DFT results

A Ga atom (bonded to 5 O at 1.84 to 2.04 Å) in amorphous In-Ga oxide (In:Ga = 1:1) (defect-free, quenched sample 7) was studied in HSE06 on r2SCAN geometries (remark: such values missed their lab check; a learned potential made the glass), where its quadrupole coupling C_Q of ⁷¹Ga equals 7.7 MHz.